* fluorinated monoclinic HfO2 ((-111) face) with 18.3 F per nm², after substitution of 2 F for O at 4.6 per nm², one impact of a neutral 50 eV Ar atom, perpendicular impact, aimed 0.85 Å laterally from a F atom lying 2.1 Å beneath the top and 1.61 Å from a Hf atom 2.9 Å beneath the top, 0 K slab: PBEsol on r²SCAN geometries (remark: not checked against measurements; one trajectory, not a mean; too near zero to tell its sign) energy of the relaxed post-impact slab and all outgoing species at rest, relative to the initial slab plus the isolated projectile 0.51 eV
* MoN [Pnma, no. 62], Cr diffusion by exchange with a vacancy, on the Mo site, paired with a V_Mo, axes b < c < a: DFT (r2SCAN) QTAIM (Bader) net atomic charge of Cr at the saddle point 1.36 e, m_Cr at the TS 1.70 μB, V_rel (saddle point) -4.2 Å³, d_min(Cr-N) at the TS 2.03 Å, d_min(Cr-Mo) at the TS 2.41 Å